MoW3Se4TeS3 [Pm] by PBEsol (remark: doubtful: it includes the strain energy of another functional's geometry) -> mixing energy relative to W3MoSe4Te4 and W3MoSe4S4 in the Pm structure 8.311 meV/atom